Calculated properties

compound & symmetry & system & theory & remark & result \\
\hline
reaction Ti(N(CH3)2)2(NH)Cl2* → Ti(N(CH3)2)2(HCl)NCl* on N/Ti-terminated TiN(100) & - & - & optB88-vdW//rev-vdW-DF2 & the same calculation in rev-vdW-DF2 missed its lab check & reaction barrier measured from the adsorbed reactant 1.86 eV \\
Sc-doped m-Hf0.5Zr0.5O2 (P21/c), 6.25 cat% Sc, with 1.56% compensating O vacancies & - & polar-phase (111) in-plane lattice, ε_∥ = +1%, this phase in its lowest-energy epitaxial orientation, single quasirandom Hf15Zr15Sc2O63 supercell & LDA & not checked against measurements & ΔE relative to the polar Pca2_1 film 26.1 meV per formula unit \\
reaction Co(EtCp)2(g) + 5 H2(g) → Co(s) + 7 C2H4(g) & - & - & ωB97M-V with measured sublimation enthalpies & this method missed its lab check & ΔH_r at 298 K 1.45 eV \\
monoclinic ZrO2 & P21/c, #14 & Li interstitial, at the lowest point of the migration energy curve & r2SCAN & a rival form or path lies close; not checked against measurements & algebraically smallest eigenvalue of P_ij, the elastic dipole tensor, in the +1 charge state with E_F at the valence-band edge (positive if the crystal expands) -2.9 eV; elastic dipole P_mid (intermediate eigenvalue, positive for outward expansion of the crystal), charge +1, E_F = VBM 2.3 eV; maximum principal elastic dipole, charge +1, E_F − E_VBM = 0 (positive for expansion) 7.5 eV \\